Simulation summary

Crystal, Symmetry, System, Method, Remark, Density of states within about 0.4 eV of the Fermi energy [states/eV per atom]
β-brass (CuZn), Pm-3m, -, PBEsol, -, 0.244
Au3Ag3Sn2, Amm2, "neutral Au-on-Sn antisite (site 1 of 2), 32-atom host supercell", PBE, -, 0.288
NbMoS2Se2, P-6m2, "Bi substituting for Mo, 1 in 4", PBE+D3(BJ), doubtful, 0.605
WC-type NbN, P-6m2, "neutral N interstitial, under -0.5% of biaxial strain in the (0001) plane, 36-atom cell", PBE, -, 0.158
CuPt-ordered In2AsSb, R3m, -, PBEsol, -, 0.066
TaNbS2F4, P4/mmm, "neutral Nb-on-Ta antisite, 32-atom host supercell", PBEsol, -, 0.456
Re2C, P6_3/mmc, "neutral H interstitial, 24-atom host supercell", PBE, -, 0.251
Pd2Ni2AuIn5, Pm, -, PBE, -, 0.419